Cd3V2O8 (space group P21) / r2SCAN meta-GGA / modulus of rigidity: 31 GPa / elastic modulus: 85 GPa